Calculated properties

Task: estimate the PBE result for a (11-20)-oriented surface of GeSeSn<sub>4</sub>Te<sub>4</sub> in R3m, #160 (8.8 Å thick).
Answer: calculated minimum direct band gap 0.728 eV

Task: estimate the r2SCAN+D3(BJ) result for a 2D sheet of In<sub>2</sub>Te<sub>5</sub> in Cmc2<sub>1</sub>, #36 (2 layers thick).
Answer: E<sub>vac</sub> − E<sub>CBM</sub> 4.0 eV